| crystal | space group | case | method | remark | result |
|---|---|---|---|---|---|
| Fe2SSe | P4mm | sheet, 2 layers | PBE+D3(BJ) | doubtful | nearest-neighbor distance averaged over all atoms 2.189 Å; vertical distance between the top and bottom atoms 7.734 Å; mean interlayer d-spacing 5.129 Å |
| AgCo | R-3m | (10-10) face, 5.4 Å thick layer | GGA-PBEsol | - | nearest-neighbor distance averaged over all atoms 2.454 Å; film thickness measured between the outermost atomic centers 4.822 Å; minimum interatomic distance 2.280 Å |